We ran DFT (LDA) on manganese-site tin (Sn_Mn) in CsCl-type MnNi (on 1 of 16 sublattice sites) and found that its DOS near EF (about ±0.4 eV) is 0.700 states/eV per atom, its electron spin polarization in an energy window around EF is -39.56 % and its largest on-site spin moment is 3.771 μ_B.

We ran DFT-HSE06 on AlCoIrHf (I-4m2) and found that its DOS near EF (about ±0.4 eV) is 0.202 states/eV per atom, its electron spin polarization in an energy window around EF is 96.55 % and its largest on-site spin moment is 1.586 μ_B.